Computed values

Q: What does r²SCAN give for In2Ba3O6 (space group I4/mmm, tetragonal)?
A: The weighted surface energy of the Wulff shape is 0.77 J/m², the percentage of total facet area from the dominant form in the equilibrium morphology is 49 %, the flatness of the equilibrium crystal shape is 1.1, the particle elongation (Gibbs–Wulff construction) is 1, the ECS sphericity is 0.90 and the 5 nm particle formation energy is -2.302 eV per atom.

Q: What does r²SCAN give for Pb6SiO8 (space group P63mc)?
A: The ΔEf is -1.6 eV per atom.

Task: estimate the r²SCAN result for Ag2HgGeTe4 (space group I-4).
Answer: density 6.42 g/cc, energy above the convex hull of competing phases -10 meV atom⁻¹ and energy of cohesion 2.52 eV per atom

Task: estimate the the study of a defect (r²SCAN+rVV10, against HSE06's band edges) result for tin replacing selenium in ordered Mg0.8Zn0.2Se (space group R3m, rhombohedral).
Answer: ΔEf of the defect at midgap under optimal growth conditions for its formation 3.22 eV